First-principles data

a-InGaZnO4, Zn atom (with a share of the trapped electrons; neighbours O at 1.85, 1.88 and 1.95 Å; nearest metal In at 2.89 Å; 3.29 Å from the defect) at an O vacancy (charge 0; the missing O was bonded to 2 Ga and 1 Zn; nearest metals In at 2.1 Å, Zn at 2.1 Å, Ga at 2.2 Å, Ga at 2.9 Å and In at 3.2 Å); r2SCAN (remark: not checked against measurements; a learned potential made the glass; with the core hole its sign may differ); initial-state Zn 1s core-level binding energy shift relative to the Zn average in the defect-free film: 0.66 eV; initial-state Zn 1s core-level binding energy shift relative to the same atom in the defect-free structure: 0.46 eV